Calculated properties

According to PBE+D3, a (11-20)-oriented surface of Al2AsBi (P3m1, trigonal) (8.6 Å film) has an EA of 3.7 eV.
According to PBE, a (10-10)-oriented surface of RhCo (P6_3/mmc, hexagonal) (9.2 Å film) has an average nearest-neighbor distance ⟨d_NN⟩ of 2.521 Å, a slab thickness between the outermost nuclei of 8.250 Å and a shortest interatomic distance of 2.482 Å.
At the PBE level, zinc-blende GaP (F-43m, cubic) shows a length of lattice vector a of 5.508 Å, a density of 4.003 g/cm³, an average nearest-neighbor distance ⟨d_NN⟩ of 2.385 Å and an average distance from Ga to its 4 nearest neighbors of 2.385 Å. When GaP (F-43m) is measured, a = 5.45 Å (zincblende, table headed low temperature) and the density is 4130 kg/m³, or 4.13 g/cm³ (cubic -43m).
At the PBEsol level, a (100)-oriented surface of LiGaS2 (Pmn2_1, orthorhombic) (17.1 Å film) shows an EA of 3.9 eV.
At the PBE level, a (110)-oriented surface of CsCl-type RuSi (12.5 Å film) shows a WF of 5.0 eV.
At the revPBE+D3(BJ) level, the (11-20) surface of rhombohedral LaGaO3 (R-3c) (5.6 Å film) (remark: doubtful: it includes the strain energy of another functional's geometry) shows a surface energy per unit area of 1.3 J m⁻².
At the rev-vdW-DF2 level, a 2D sheet of C (R-3m, rhombohedral) (4 layers) shows a cleaving energy of 0.4 J m⁻².
At the AM05 level, a neutral Mo vacancy in MoAlB MAB phase (Cmcm) (30-atom cell, from the pure elements) (remark: doubtful: it includes the strain energy of another functional's geometry) shows a formation enthalpy of 3.1 eV.
According to PET-MAD-S 1.6 (machine-learned potential), In6PNAs2Sb2 (Cm) has a formation enthalpy of -0.2 eV atom⁻¹.
At the LDA level, Si_C× in Si3CGe2 (P3m1, trigonal) (24-atom cell) shows a density of electronic states g(E) within roughly 0.4 eV on either side of the Fermi level of 0.125 states/eV per atom.
At the PBE+D3(BJ) level, a 2D sheet of MoSSe (P6_3mc, hexagonal) (5 layers) (remark: doubtful) shows a WF of 3.6 eV.
According to LDA, Mn_Cu (site 2 of 2) in Co3Cu3Cd2N2 (P-4m2, tetragonal) (16.7% Mn) has a density of electronic states g(E) within roughly 0.4 eV on either side of the Fermi level of 0.693 states/eV per atom, a spin polarisation near the Fermi level of -16.34 %, a total spin magnetic moment of the cell of 4.372 μ_B and a largest local spin magnetic moment μ_spin of 2.219 μ_B.